Calculations on an O atom (neighbours In at 2.03 Å (which has 4 O), Zn at 2.05 Å (3 O), In at 2.13 Å (5 O), In at 2.29 Å (6 O); 2.96 Å from the defect) at an O vacancy with one H 2.2 Å away (charge -1; as H on metal; the missing O was bonded to 1 In and 3 Zn; the metals nearest to the vacant site are Zn at 1.5 Å, In at 1.9 Å, Zn at 2.4 Å, Zn at 2.5 Å and Zn at 3.7 Å) in amorphous In-Ga-Zn-O (In:Ga:Zn = 2:1:2) with LAK on r2SCAN geometries (remark: such values missed their lab check; a learned potential made the glass; metals trap two of the electrons, and in HSE06 such forms are almost never as stable as charge +1) yield a C_Q(¹⁷O) of -2.25 MHz and an asymmetry parameter η of the electric field gradient tensor of 0.74.
With LAK on r2SCAN geometries, we obtain for an O atom (bonded to 2 Ga and 1 Zn at 1.85 to 1.95 Å) in amorphous GaZnO_x (Ga/Zn = 5/1) (quenched structure 8, no defects) (remark: such values missed their lab check; a learned potential made the glass; the sign means little, as η is near 1) a C_Q(¹⁷O) of -3.19 MHz.
With LAK on r2SCAN geometries, we obtain for an O atom (bonded to 3 Ga at 1.87 to 1.98 Å) in amorphous In-Ga-Zn-O (In:Ga:Zn = 1:4:1) (quenched structure 4, no defects) (remark: such values missed their lab check; a learned potential made the glass) a C_Q(¹⁷O) of 5.59 MHz.
Calculations on an O atom (bonded to 3 Ga; 3.64 Å from the defect) at interstitial H (charge -1; as H on metal; nearest metals Zn at 1.7 Å, Ga at 1.8 Å, Zn at 3.1 Å, Zn at 3.2 Å and Ga at 3.2 Å) in amorphous Ga-Zn oxide (Ga:Zn = 1:1) with LAK on r2SCAN geometries (remark: such values missed their lab check; a learned potential made the glass; usually not the lowest form at this charge) yield a C_Q(¹⁷O) of 5.02 MHz.
Calculations on an O atom (neighbours In at 2.11 Å (which has 5 O), In at 2.13 Å (5 O), In at 2.14 Å (5 O), Zn at 2.29 Å (3 O); 3.41 Å from the defect) at an O vacancy holding one H (charge -1; as H on metal; the missing O was bonded to 4 In; nearest metals In at 1.7 Å, In at 2.4 Å, In at 2.5 Å, In at 2.5 Å and Zn at 2.8 Å) in amorphous InZnO_x (In/Zn = 2/1) with HSE06 on r2SCAN geometries (remark: such values missed their lab check; a learned potential made the glass; it may ionize in a larger cell; metals trap two of the electrons, and in HSE06 such forms are almost never as stable as charge +1; includes a lasting rearrangement of the glass) yield a C_Q(¹⁷O) of 3.67 MHz and an asymmetry parameter η of the electric field gradient tensor of 0.65.
Calculations on an O atom (bonded to 3 Ga at 1.89 to 1.93 Å) in amorphous In-Ga-Zn-O (In:Ga:Zn = 1:2:1) (quenched structure 5, no defects) with r2SCAN with semicore states (remark: such values missed their lab check; a learned potential made the glass) yield a C_Q(¹⁷O) of 4.65 MHz.
With r2SCAN meta-GGA, we obtain for an O atom (bonded to 1 In and 2 Ga; 3.11 Å from the defect) at interstitial H (charge -1; as H on metal; nearest metals Ga at 1.7 Å, Ga at 1.9 Å, Ga at 2.8 Å, Ga at 2.9 Å and In at 3.3 Å) in amorphous In-Ga-Zn-O (In:Ga:Zn = 3:2:1) (remark: such values missed their lab check; a learned potential made the glass; usually not the lowest form at this charge) a C_Q(¹⁷O) of 5.57 MHz and an asymmetry parameter η of the electric field gradient tensor of 0.59.
Calculations on an O atom (bonded to 2 In and 1 Ga at 1.82 to 2.15 Å) in amorphous InGaO_x (In/Ga = 1/2) (quenched structure 6, no defects) with r2SCAN with semicore states (remark: such values missed their lab check; a learned potential made the glass) yield a C_Q(¹⁷O) of 5.22 MHz.
With r2SCAN meta-GGA, we obtain for an O atom (neighbours Zn at 1.89 Å (which has 4 O), In at 2.06 Å (5 O), In at 2.16 Å (4 O), In at 2.45 Å (6 O); 2.31 Å from the defect) at an O vacancy holding one H (charge +1; as H on metal; the missing O was bonded to 3 In; nearest metals In at 2.1 Å, In at 2.3 Å, In at 2.4 Å, Zn at 3.1 Å and In at 3.8 Å) in amorphous InZnO_x (In/Zn = 5/1) (remark: such values missed their lab check; a learned potential made the glass) a C_Q(¹⁷O) of -1.50 MHz and an asymmetry parameter η of the electric field gradient tensor of 0.75.
With r2SCAN with semicore states, we obtain for an O atom (bonded to 2 In and 1 Ga at 1.90 to 2.29 Å) in amorphous InGaO_x (In/Ga = 3/1) (quenched structure 6, no defects) (remark: such values missed their lab check; a learned potential made the glass) a C_Q(¹⁷O) of 4.74 MHz.
With LAK on r2SCAN geometries, we obtain for an O atom (bonded to 3 Ga; 2.45 Å from the defect) at an O vacancy holding one H (charge +1; as H on metal; the missing O was bonded to 3 Ga; nearest metals Ga at 2.0 Å, Ga at 2.0 Å, Ga at 2.2 Å, Ga at 3.1 Å and Ga at 3.3 Å) in amorphous Ga₂O₃ (a-Ga₂O₃) (remark: such values missed their lab check; a learned potential made the glass) a C_Q(¹⁷O) of 5.64 MHz.
Calculations on an O atom (bonded to 4 Zn at 1.92 to 2.06 Å) in amorphous InZnO_x (In/Zn = 1/5) (quenched structure 6, no defects) with LAK on r2SCAN geometries (remark: such values missed their lab check; a learned potential made the glass; the sign means little, as η is near 1) yield a C_Q(¹⁷O) of -2.08 MHz.